Calculated properties

[r2SCAN] InB₅P₃As₃ (space group Cm, #8), +4.5% shear strain between [100] and [010]: N(E) within ~0.4 eV of EF = 0.112 states/eV per atom, E(ε) − E(0) = 8.112 meV/atom, shearing stress = 3.936 GPa
[HSE06] BeZn2Te2Se (space group Cm): calculated VBM–CBM gap = 2.36 eV
[WC] TaCoNi₂Al₄ (space group P4/mmm, #123): calculated VBM–CBM gap = 0.00 eV
[MS-PBEl] Hf₂CrZn (space group P4/mmm, #123), on the lattice of Ti2CrZn: N(E) within ~0.2 eV of EF = 0.883 states/eV per atom, ⟨vF⟩ = 3.471 10⁵ m/s